DFT results

With SevenNet-l3i5+D3(BJ) (machine-learned potential), we obtain for delafossite CuInO$_{2}$ (-1% uniaxial strain along [1-100]) an E$_{strained}$ − E$_{unstrained}$ of 0.491 meV atom⁻¹ and a uniaxial stress σ (positive in tension) of -1.132 GPa. With GGA-PBEsol, we obtain for trigonal FeRuPd$_{2}$ (P3m1, #156) an average DOS within approximately ±0.2 eV of the Fermi level of 1.028 states/eV per atom, a Fermi velocity averaged over the Fermi surface of 3.453 10⁵ m/s, a DOS spin polarization near E$_{F}$ of 15.29 % and a max. atomic spin moment m$_{s}$ of 2.187 Bohr magnetons. Calculations on tetragonal Pt$_{2}$Cu$_{3}$Al$_{5}$ (P4/mmm, #123) (+1.2% uniaxial strain along [110]) with HSE06 hybrid DFT yield a calculated bandgap of 0.00 eV. With r2SCAN+D3(BJ), we obtain for monoclinic SbAs$_{5}$S$_{3}$Se$_{6}$ (Cm, #8) (-3% uniaxial strain along [100]) a unit cell dimension a of 6.335 Å, a lattice parameter b of 11.41 Å, a unit cell dimension c of 9.673 Å, a density ρ of 5.168 g/cm³, an average distance from each atom to its closest neighbor of 2.544 Å and a min. S–1NN distance of 2.581 Å. With PBEsol+DMFT, we obtain for Ru3Co2Ga5 (R-3m) (on the lattice of Ru3Co2Al5) a largest screened d-shell local moment in the paramagnetic phase of 0.162 Bohr magnetons, a max. d-shell μ$_{inst}$ of 1.416 Bohr magnetons and an effective mass enhancement of 1.298. Calculations on hexagonal PbZnSSe (P6$_{3}$mc, #186) with r2SCAN meta-GGA yield a harmonic average of the effective mass of holes over crystal directions of 0.649 mₑ. With GFN1-xTB (tight binding), we obtain for trigonal Al$_{3}$Ga$_{3}$P$_{2}$As$_{4}$ (P3m1, #156) a volume of 22.5 Å3/atom. With r2SCAN+SOC, we obtain for orthorhombic Hf$_{3}$AlP (Cmcm, #63) an average DOS within approximately ±0.2 eV of the Fermi level of 0.629 states/eV per atom.